Formula  Case  Method  Remark  Result
single bromine atom substituted into the ruthenium lattice 4.4 Å beneath the (10-11) face  -  rev-vdW-DF2  this method missed its lab check on pure metals  substitution energy (Br taken from gaseous HBr minus ½ H2, Ru returned to solid Ru) 4.13 eV
Nb in place of one Si atom 4.5 Å below the Si-terminated CoSi2(111) surface  -  BEEF-vdW on rescaled rev-vdW-DF2 geometries  the same calculation in rev-vdW-DF2 missed its lab check on pure metals; the thin clean slab is slightly more stable with its upper planes slid  substitution energy (Nb taken from solid Nb, Si returned to solid Si) 0.53 eV; segregation energy (from the like site 6.1 Å deep, negative if this site is favored) 0.02 eV
ruthenium replacing one molybdenum atom 1.7 Å beneath the silicon-terminated (10-11) face of hexagonal MoSi2  -  RPBE on rescaled rev-vdW-DF2 geometries  the same calculation in rev-vdW-DF2 missed its lab check on pure metals  substitution energy (Ru taken from solid Ru, Mo returned to solid Mo) -0.09 eV; segregation energy (from the like site 4.6 Å deep, negative if this site is favored) -0.24 eV
single As-for-Cu substitution in the uppermost atomic plane of Cu(110)  -  BEEF-vdW on rescaled rev-vdW-DF2 geometries  the same calculation in rev-vdW-DF2 missed its lab check on pure metals  substitution energy (As taken from gaseous AsH3 minus 3/2 H2, Cu returned to solid Cu) -1.58 eV; segregation energy (from the like site 3.7 Å deep, negative if this site is favored) -1.18 eV
Al-terminated Al3Ta(110) with one Ta atom 4.0 Å below the surface replaced by B  B relaxes off the site  rev-vdW-DF2  this method missed its lab check on pure metals  substitution energy (B taken from gaseous BH3 minus 3/2 H2, Ta returned to solid Ta) 2.02 eV
Br in place of one Zr atom 4.6 Å below the Si-terminated ZrSi2(021) surface  axes c < a < b, Br relaxes off the site  r2SCAN+rVV10 on rescaled rev-vdW-DF2 geometries  the same calculation in rev-vdW-DF2 missed its lab check on pure metals; a host atom moved far off its site  substitution energy (Br taken from gaseous HBr minus ½ H2, Zr returned to solid Zr) 5.77 eV
Al in place of one Si atom in the top plane of the Ru/Si-terminated CsCl-type RuSi(110) surface  -  RPBE on rescaled rev-vdW-DF2 geometries  the same calculation in rev-vdW-DF2 missed its lab check on pure metals  substitution energy (Al taken from solid Al, Si returned to solid Si) -0.28 eV; segregation energy (from the like site 4.2 Å deep, negative if this site is favored) 0.17 eV
single O-for-Ti substitution 0.6 Å deep in the Si/Ti-terminated C54-TiSi2(131) slab  axes a < b < c, O relaxes off the site  RPBE on rescaled rev-vdW-DF2 geometries  the same calculation in rev-vdW-DF2 missed its lab check on pure metals; metastable, as the impurity lies lower away from the site  substitution energy (O taken from gaseous H2O minus H2, Ti returned to solid Ti) 1.55 eV; segregation energy (from the like site 4.6 Å deep, negative if this site is favored) -2.16 eV